monoclinic zirconium(IV) oxide [#14], Cl-on-O substitution adjacent to a N-on-O substitution, charge +1, spin 1/2, on the O site with 3 Zr at a mean 2.09 Å and the O site with 3 Zr at a mean 2.09 Å, about C1 symmetry, nucleus: Zr with 5 O at 2.04 to 2.24 Å, 1 N at 2.16 Å and 1 Cl at 2.63 Å, 2.16 Å from the atom with the most spin by PBEsol on HSE06 geometries (remark: this charge is never the stable one; the sign means little, as η is near 1) → ⁹¹Zr nuclear quadrupole coupling constant (NQCC) -36.5 MHz